First-principles data

Within GAM, orthorhombic titanium tin sulfide TiSnS4 (Pnc2, No. 30) is found to have a N(E) within ~0.4 eV of EF of 0.194 states/eV per atom.

Within BEEF-vdW, a (110)-oriented film of intermetallic LaCu2 (thickness ~13 Å, Ge replacing the outermost Cu atoms) is found to have a N(E) within ~0.2 eV of EF of 0.723 states/eV per atom.

Within HISS+SOC, rhombohedral MgCdSTe(11-20) (R3m, No. 160) (film thickness 10.8 Å) is found to have a theoretical minimum vertical band gap of 2.420 eV.

Within r2SCAN, Pt-site Cu (Cu_Pt) (4-fold site) in orthorhombic calcium titanium platinum silicide Ca2TiPt3Si4 (C222, No. 21) (site fraction 1/9) is found to have a N(E) within ~0.4 eV of EF of 0.425 states/eV per atom.

orthorhombic intermetallic YPtAl(010) (Pnma, No. 62) (film thickness 8.7 Å) was studied in r2SCAN, where its ⟨dNN⟩ equals 2.654 Å, its film thickness t from the outermost nuclear positions equals 6.587 Å and its shortest interatomic distance equals 2.517 Å.

LiRhS2 (P-3m1) was studied in HSE06, where its elastic stiffness constant C44 equals 30.39 GPa, its ν_VRH equals 0.269, its polycrystalline longitudinal elastic wave velocity vl equals 5.377 km/s, its polycrystalline shear wave velocity equals 3.021 km/s and its Debye temperature ΘD from the average sound velocity equals 400.9 K.

monoclinic InGaAl4Sb2As4 (Cm, No. 8) was studied in HSE06, where its average nearest-neighbor distance around Sb (CN = 4) equals 2.640 Å and its average nearest-neighbor distance around As (CN = 4) equals 2.521 Å.

Within r2SCAN+SOC, a neutral Zr vacancy in Sc2ZrS3 (P63/mmc) (36-atom cell) is found to have a N(E) within ~0.4 eV of EF of 0.480 states/eV per atom.

Within HSE06, a (001)-oriented film of intermetallic Mg3PdIn (around 9 Å in thickness, indices relative to the ordered structure's axes) (remark: doubtful) is found to have an E_vac − EF of 4.02 eV.

Po-site P (P_Po) in cubic Ba2CdPoO6 (Fm-3m, No. 225) (site fraction 1/4) was studied in AM05, where its total spin magnetic moment of the cell equals 1.074 Bohr magnetons and its highest spin moment of any atom equals 0.153 Bohr magnetons.

Within r2SCAN, HfNi2Ru4Zn (Amm2) is found to have a compression modulus of 220 GPa.

A neutral Sb vacancy (V_Sb) (site 4 of 4) in trigonal In3AsSb2 (P3m1, No. 156) (36-atom supercell) was studied in HSE06, where its theoretical electronic gap between occupied and empty levels equals 0.000 eV.

Within mBEEF, a (001)-oriented film of intermetallic BaIr4In6 (thickness ≈ 10 Å, indices referred to the ordered cell, Mg substituted for the outermost In) is found to have a theoretical bandgap energy of 0.00 eV.

tetragonal SrRu2GeP (I4mm, No. 107) was studied in HSE06, where its N(E) within ~0.4 eV of EF equals 0.330 states/eV per atom.

triclinic Cd4Hg2MgZnTe8 (P1, No. 1) was studied in r2SCAN, where its average electron effective mass equals 0.08 mₑ.

hexagonal intermetallic Sc3Pt2Cu3 (P-62m, No. 189) was studied in PBEsol, where its N(E) within ~0.4 eV of EF equals 0.693 states/eV per atom.

Within r2SCAN, a neutral Sb vacancy (V_Sb) in monoclinic GaAlNSb (Cc, No. 9) (40-atom supercell) is found to have a total spin magnetic moment of the cell of 1 Bohr magnetons and a highest spin moment of any atom of 0.093 Bohr magnetons.

rhombohedral intermetallic V4Mo(0001) (R-3m, No. 166) (film thickness 17.4 Å) was studied in LDA (VWN) (remark: doubtful: it includes the strain energy of another functional's geometry), where its surface energy γ equals 3.26 J m⁻².

A neutral Se vacancy (V_Se) (site 4 of 5) in trigonal TaSn2SSe5 (P3m1, No. 156) (36-atom supercell, elemental reference states) was studied in r2SCAN+D3(BJ), where its E_form equals 1.64 eV.

Within MS-B86bl, tetragonal intermetallic SrMgAg5(100) (I-4m2, No. 119) (film thickness 7.2 Å) (remark: doubtful: it includes the strain energy of another functional's geometry) is found to have a surface energy γ of 0.81 J m⁻².

Within r2SCAN, cubic intermetallic HfNb2Mo (F-43m, No. 216) is found to have a N(E) within ~0.4 eV of EF of 1.355 states/eV per atom.

Within LDA, the (101) surface of W2Cr (I4/mmm) (11.6 Å film) is found to have a N(E) within ~0.2 eV of EF of 0.799 states/eV per atom.

Within BEEF-vdW, tetragonal intermetallic LaCdIn2Al4 (P4/mmm, No. 123) is found to have a cell volume per atom of 24.1 A^3/atom.

Within r2SCAN+rVV10, monoclinic strontium manganese fluoride SrMn2F6 (C2/m, No. 12) (remark: not the ground state; doubtful: it includes the strain energy of another functional's geometry) is found to have a formation energy of -3.33 eV per atom.